Crystal	Symmetry	Case	Functional	Remark	Result
LaAlO$_{3}$ (amorphous)	-	reaction Al-O + H2S → Al-SH + H-O of one molecule with one Al-O bond, at one 1.73 Å bond between the attacked Al (bonded to 4 O) and the leaving O (bonded to 2 Al and 1 La, at 114° and 138° to the bond), selected for its low transition state	r²SCAN+rVV10	a learned potential made the glass; other bonds change too; includes a lasting rearrangement of the glass	zero-point energy correction to the pre-reaction complex energy (relative to the free gas and the empty glass) 0.10 eV
Ge at the Rh(111)/β-Si$_{3}$N$_{4}$(0001) coincidence interface	-	solute at an Rh site, 0.8 Å from the interface plane, 1.56 nm² of interface per solute atom, matching 25:3 surface unit cells, rotated 30°, Si$_{3}$N$_{4}$ at 2% and 2% strain	DFT (r2SCAN)	not checked against measurements; an idealized interface, with no sites tried inside the Si3N4	energy change on moving the solute from a substitutional site in bulk Rh to the segregation site -0.10 eV
N on Si's site with added H near the interface of SiO2 on Si(001) (model 3)	-	0.8 Å into the amorphous SiO2 from interface 1	hybrid DFT (HSE06)	one site in one model; one charge is only metastable; the passivant doesn't stay bonded at the defect; its depth differs with its charge; this method missed its lab check	+2/0 trap level above the silicon valence band edge -0.81 eV; +1/0 trap level above the silicon valence band edge -1.69 eV
amorphous oxide of In and Ga in the atomic ratio 2:1	-	In atom (bonded to 5 O at 2.07 to 2.23 Å), undefected host, quenched structure no. 5	HSE06 on r²SCAN geometries	such values missed their lab check, which had only other elements; a learned potential made the glass; the sign means little, as η is near 1	¹¹⁵In quadrupolar coupling constant C_Q -207 MHz
a shorted capacitor of polar (Pca21) ZrO2 (001) between Ti-ended TiN(111) electrodes	-	8 cation planes thick, rock-salt TiN strained to fit the film, abrupt single-domain model, polarization counted from cubic fluorite, with 1/2 O removed and 1/2 N added for each outermost cation at its top interface	RPBE on r²SCAN+rVV10 geometries	not checked against measurements	ΔE (P$_{up}$ state minus P$_{down}$ state) -0.17 J m⁻²
bare C54-TiSi2(001)	-	Cl atom (in C2H6ClSi; bonded to Si, and to Ti of the surface) of reacted SiMe2Cl2 (split into C2H6ClSi (on Si and Ti) and Cl (on Ti)), coverage 0.64 per nm²	RPBE ΔSCF on r²SCAN+rVV10 geometries	its lab check passed, but had no case like this; the thin slab distorts; the surface is metastable, as it has a lower form; other products may be lower	Cl 2p3/2 binding energy (referenced to the Fermi level, calibrated to one measured line) 200.01 eV
a-In–Ga–Zn–O with cation ratio In:Ga:Zn = 3:2:1	-	In atom (neighbours O at 2.08, 2.13, 2.22, 2.26, 2.27 and 2.58 Å; nearest metal In at 3.17 Å; 2.59 Å from the defect) at interstitial H (charge +1; as a hydroxyl; nearest metals Ga at 2.4 Å, Zn at 2.4 Å, Zn at 2.6 Å, In at 2.6 Å and In at 2.7 Å)	r²SCAN ΔSCF	not checked against measurements; a learned potential made the glass; without the cell's charged background, about 0.2 eV higher per unit of positive charge	In 3d core-level shift (CLS) from the mean In binding energy in the pristine film 0.27 eV
GaN	P63mc	cleavage through a sheet of In on Ga sites in the (10-10) plane, wurtzite structure, 1.51 In per nm² or 1 per 4 primitive cells of the plane, neutral cell, cut between atomic planes 1.84 Å apart, with Ga and N outermost on both sides	r²SCAN+rVV10 on r²SCAN geometries	not checked against measurements	change in relaxed ideal work of fracture per In atom (energy at the new surface minus that in the bulk, negative if embrittling) -0.23 eV; relative change in relaxed W$_{sep}$ vs. the pure crystal -1.3 %; relaxed cleavage energy (sum over both faces) 4.07 J m⁻²